At the DFT (PBEsol) level, LiNbO3 (space group R3c), 180° domain boundary on (11-20) (Y-oriented 180° wall, strained biaxially by +3% normal to the polar axis) (remark: not checked against measurements) shows a Peierls barrier of the domain wall per unit area of 31.1 mJ/m².
At the optB86b-vdW on r2SCAN geometries level, Zr on Al's site in PtAl2 (space group Fm-3m) (remark: not checked against measurements) shows a Zr impurity formation energy, referenced to bulk Zr and bulk Al of 0.52 eV.
According to LAK on r2SCAN geometries, an O atom (bonded to 1 In and 2 Zn at 1.90 to 2.09 Å) in amorphous oxide of In and Zn in the atomic ratio 1:5 (no defects, quench #3) (remark: such values missed their lab check; a learned potential made the glass) has a NQCC C_Q for ¹⁷O of 2.40 MHz.
According to r2SCAN on HSE06 geometries, an O interstitial next to a Si-on-C antisite defect in 4H-SiC (4H polytype, charge -1, spin 1/2, on the hexagonal site of C, about Cs symmetry, nucleus: Si with 4 C at 1.88 to 1.89 Å, 4.89 Å from the atom with the most spin) (remark: this charge is never the stable one) has an integrated spin magnetization in the atom's Voronoi volume of 0.018 electrons.
At the DFT (r2SCAN) level, the 17 O atoms (those within 4 Å of the defect) at an O vacancy with one H 2.1 Å away (charge -1; as H on metal; the missing O was bonded to 2 In, 1 Ga and 1 Zn; the metals nearest to the vacant site are In at 1.3 Å, In at 2.1 Å, Ga at 2.3 Å, Zn at 2.7 Å and Ga at 3.4 Å) in a-InGaZnO4 cooled at a rate of 3 × 10¹² K/s (remark: not checked against measurements; a learned potential made the glass; metals trap two of the electrons, and in HSE06 such forms are almost never as stable as charge +1; without the cell's charged background, about 0.2 eV higher per unit of positive charge) shows a mean initial-state O 1s core-level shift (CLS) in binding energy vs. the same atoms without the defect of 0.09 eV.
At the rev-vdW-DF2 level, the band of the C-C stretch of CH bonded to two C and Pt (mixed with the scissor of CH2 bonded to C and Ir; the lower in wavenumber of 2 such; one mode per cell) at the reacting site after the step Pt(MeCp)Me3 → C9H15Pt* + H* (Pt(MeCp)Me3 dissociates at a C-H bond of the ring's methyl) on iridium(111) carrying a quarter monolayer of oxygen in fcc hollows, (2×2) (cell area 1.0 nm²) (remark: the product may have lower forms) shows an average length of the stretching bonds of 1.415 Å.
According to transition-state theory on HSE06-D3(BJ)//r2SCAN+rVV10, the reaction O-SiHMe(OEt)* + O3 → O-SiH(OEt)(OOOMe)* (oxidant's insertion; following O-H* + SiHMe(OEt)2 → O-SiHMe(OEt)* + EtOH; the grafted Si is bonded to one O of the surface) on low-cristobalite SiO2(101) with 4.9 single silanol groups per square nanometre (1.63 nm² surface cell) (remark: not checked against measurements; a lower path may exist; one determinant describes ozone poorly) has a log k (base 10, s⁻¹) referenced to the adsorbed state, T = 300 °C of 2.2.
At the HISS level, a Cu atom occupying a Cd lattice site in zincblende CdTe (spin magnetic moments of 1 and 0 μB in charge states 0 and -1, respectively) (remark: such values missed their lab check) shows a vertical emission energy for radiative electron capture at charge state 0 of 1.48 eV and a vertical valence-band-to-defect transition energy, initial charge 0 of 0.36 eV.
According to hybrid DFT (HSE06), Pt on Si's site next to Te on Si's site in diamond cubic Si (space group Fd-3m) (in its lowest form at each charge) has a ΔV_rel (q = +2, EF = EV) of 11.1 Å³, a ΔV_rel (q = +2, EF = EC) of 5.5 Å³, a biaxial strain coefficient of the formation energy ((001) plane, tensile strain positive) in charge state +2, Fermi energy at the valence-band maximum of -86 meV/%, a minimum ∂E_form/∂ε over orientations, uniaxial tension along [110] with lateral relaxation, charge state +2, Fermi level at Ev of -99 meV/% and a maximum strain derivative of the defect formation energy over orientations, uniaxial tension along [110], charge state +2, Fermi level at the VBM of 19 meV/%.
At the r2SCAN with half a core hole level, an O atom (neighbours Ga at 1.85 Å (which has 4 O), Ga at 1.93 Å (5 O), Ga at 1.98 Å (5 O)) in amorphous oxide of Ga and Zn in the atomic ratio 5:1 (pristine, quenched model 1, 1 eV broadening, energies calibrated against the measured ZnO peak) (remark: not checked against measurements; a learned potential made the glass) shows an O K-edge XANES peak height (absolute cross section, peak 1 of 3) of 1.07 Mb, an O K-edge XANES peak height (absolute cross section, 2nd of 3 peaks) of 1.15 Mb and a σ_abs at the 3rd of 3 O K-edge peaks of 0.62 Mb.
At the r2SCAN+rVV10 level, a ferroelectric o-phase (Pca21) ZrO2 (001) layer between two grounded Ti-terminated TiN (111) contacts (8 cation planes thick, rock-salt TiN strained to fit the film, abrupt single-domain model, polarization counted from cubic fluorite, with 1/2 O removed for each outermost cation at its top interface, at the top electrode) (remark: this method missed its lab check; a band edge is near the Fermi level in r2SCAN+rVV10, so carriers may spill into the film; electrons in the film probably pin an interface's barrier; includes any change in the interface's bonding) shows a ΔφBn on switching P from pointing toward the electrode to pointing away from it of 0.61 eV.
According to DFT (PBEsol), the band of the bend of GeH bonded to Ge and two Si (2 modes per cell) at the reacting site before the step O-H* + SiMe3(NMe2) → O-SiMe3* + HNMe2 on Si0.5Ge0.5(100), with OH on each dimer's Si and H on its Ge, on alternate sides of the row (1.2 nm² cell) (remark: not checked against measurements; one random arrangement of the alloy; rough, from few k-points) has an in-plane IR intensity per cell (x + y) of 820 km/mol.
According to optB88-vdW//rev-vdW-DF2, the reaction Ni(iPr-amd)2* → Ni(iPr-amd)* + iPr-amd* on Al/Ni-terminated NiAl(110) precovered with 3.0 C2H5 per nm² (1.64 nm² cell, iPr-amd: N,N'-diisopropylacetamidinate) (remark: the same calculation in rev-vdW-DF2 missed its lab check on clean surfaces' barriers; the surface itself rearranges; DFT didn't follow the whole path) has a forward activation barrier from the adsorbed reactant of 0.29 eV.
According to HSE06-D3(BJ)//r2SCAN+rVV10, the etch reaction AlF3(s) + Hdmae(g) → AlF2(dmae)(g) + HF(g) (dmae = 2-dimethylaminoethoxide) of bulk AlF3 (space group R-3c) (remark: only r2SCAN+rVV10 has a lab check's verdict) has a ΔE_rxn per atom removed (overall reaction) of 2.26 eV.
At the optB88-vdW//rev-vdW-DF2 level, the reaction Si2H6* → 2 SiH3* on Si-terminated tetragonal MoSi2(112) precovered with 3.6 (Cp) per nm² (1.65 nm² cell) (remark: not checked against measurements; the layer rearranges into a higher form than its reference, and a lower one may exist; the search may have missed a lower arrangement of the layer) shows a ΔrE for separately adsorbed species of 0.00 eV.
At the hybrid DFT (HSE06) level, a Li atom occupying an Al lattice site in ordered In0.75Al0.25As (space group P-43m) (ordered phase of the alloy) (remark: not converged with the cell's size) shows a PL FWHM (300 K, electron capture, initial charge -1) of 0.32 eV.